{"compound": "Al", "space_group": "Fm-3m", "system": "Cu on Al's site at the 1/2⟨110⟩ 60° dislocation, Burgers vector 1/2⟨110⟩, line along ⟨110⟩, glide plane (111), one defect per 8.5 Å of line", "method": "PBEsol", "remark": "the same calculation in r2SCAN missed its lab check", "binding energy to the dislocation (positive = attractive) [eV]": 0.21}